Simulation summary

| crystal | space group | case | functional | result |
|---|---|---|---|---|
| silica | C2/m | (130)-oriented surface, outermost layer O, subsurface Si | r2SCAN meta-GGA | occupied surface-state energy referenced to the valence band top 1.84 eV; depth of empty surface states below the conduction band minimum 0.59 eV; direction-averaged surface stress (tensile positive) 0.6 N/m |
| LaNb$_7$O$_{12}$ | P2$_1$/c | missing Nb atom, Wyckoff 4e, fractional coordinates (0.16, 0.13, 0.62), defect formation energy minimized over allowed chemical potentials | r2SCAN with HSE06 band edges | defect formation energy at the valence band maximum (q = -1) 3.14 eV; defect formation energy at the valence band maximum (q = -2) 3.98 eV; defect formation energy at the valence band maximum (q = -3) 5.00 eV |